Simulation summary

Compound	Symmetry	System	Functional	Result
infinite-layer CaCuO$_{2}$	-	+3.6% biaxial strain in the (001) plane, other dimensions held	PW91	mean density of states in a window of roughly ±0.2 eV centred on E$_{F}$ 0.214 states/eV per atom; ⟨v$_{F}$⟩ 5.832 10⁵ m/s; elastic strain energy 37.53 meV per atom; average in-plane stress (tensile positive) 13.15 GPa
Ag1 Cd1 Cu1	Imma	-2% biaxial strain in the (010) plane	GGA-PBEsol	mean density of states in a window of roughly ±0.2 eV centred on E$_{F}$ 0.330 states/eV per atom; elastic strain energy 5.507 meV per atom; average in-plane stress (tensile positive) -2.773 GPa